Simulation summary

RhYSi3 (I4mm, No. 107) was studied in r2SCAN meta-GGA, where its bulk resistivity at room temperature equals 27.1 micro-ohm cm.

Within r2SCAN meta-GGA, Pd4Cu3In (I4/mmm) is found to have a bulk resistivity at room temperature of 3.9 micro-ohm cm.

Within r2SCAN meta-GGA, GaInYb (P63mc, No. 186) is found to have a bulk resistivity at room temperature of 20.1 micro-ohm cm.

Within r2SCAN meta-GGA, Ni2BaGe (P63/mmc, No. 194) is found to have a bulk resistivity at room temperature of 20.7 micro-ohm cm.